{"formula": "monoclinic HfO2", "case": "Ti substituting for Hf next to Zr substituting for Hf, charge +1, spin 1/2, about C1 symmetry, nucleus: O with 1 Ti at 2.06 Å, 1 Zr at 2.24 Å and 1 Hf at 2.27 Å, with the most spin", "xc": "r2SCAN on HSE06 geometries", "remark": "in a test radical the isotropic part was over 25% off the all-electron value", "isotropic ¹⁷O HFCC [MHz]": -83.5, "electron–nuclear dipolar coupling constant T for ¹⁷O (A∥ = A_iso + 2T) [MHz]": -104}